formula; symmetry; theory; heat of formation [eV/atom]
Ca5Ni17Ge8; Amm2; r2SCAN meta-GGA; -0.42